Simulation summary

According to HSE06, a defect pair of a Zr substitutional on Hf and interstitial F in monoclinic HfO₂ (remark: Zr_Hf–F_i(+1) can rearrange into a lower defect; Zr_Hf–F_i can rearrange into a lower defect; shallow levels aren't counted) has a highest stable charge state of 1 e.